Simulation summary

r²SCAN gives K1 La2 O6 Ta1 (C2/m) an energy above the convex hull of 0.0 meV atom⁻¹, a cohesive energy of 6.72 eV per atom, a ρ of 6.24 g/cm^3 and an E_form (SOC) of -3.352 eV per atom.